At the rev-vdW-DF2 level, Po3TeCl4 (space group Cm) shows an effective mass of electrons of 0.25 m_e.
According to r2SCAN meta-GGA, LuNbO4 (space group Cmcm) has an effective mass of electrons of 0.94 m_e.
According to DFT-LDA, Ba2AuP (space group Fm-3m) has an effective mass of electrons of 0.14 m_e.
According to MGGAC, K3RbAu2Sb2 (space group Pm) has an effective mass of electrons of 0.36 m_e.
According to TM, Ag2ZnSiS2Te2 (space group C2) has an effective mass of electrons of 0.17 m_e.
At the r2SCAN+rVV10 level, ordered Mg0.4Zn0.6Se0.8Te0.2 (space group R3m) shows an effective mass of electrons of 0.15 m_e.
At the TPSS level, ordered PbS0.4Te0.6 (space group C2/m) (remark: doubtful) shows an effective mass of electrons of 0.14 m_e.
At the GGA-PBEsol level, Mg4GeSe4S (space group Cm) (remark: doubtful) shows an effective mass of electrons of 0.36 m_e.
At the GGA-PBEsol level, Cs2RuZnC6N6 (space group Fm-3m) (remark: doubtful) shows an effective mass of electrons of 1.90 m_e.
At the TASK level, Ba2Mg2As2O (space group I4/mmm) shows an effective mass of electrons of 0.28 m_e.
According to optB88-vdW, ordered Sr0.5Ca0.5O (space group I41/amd) has an effective mass of electrons of 0.54 m_e.
At the WC level, ordered Mg0.2Cd0.8Se (space group I-4m2) shows an effective mass of electrons of 0.09 m_e.
According to HSE06 hybrid DFT, Sc3InS6 (space group R3) has an effective mass of electrons of 0.72 m_e.
At the r2SCAN meta-GGA level, Ag3SbS2Se2 (space group C2) (remark: doubtful: the gap is so narrow that the bands may be inverted) shows an effective mass of electrons of 0.07 m_e.
At the GGA-PBEsol level, YAlSbAsO8 (space group I-4m2) shows an effective mass of electrons of 0.35 m_e.
At the TM level, MgTiRhAl (space group F-43m) shows an effective mass of electrons of 1.40 m_e.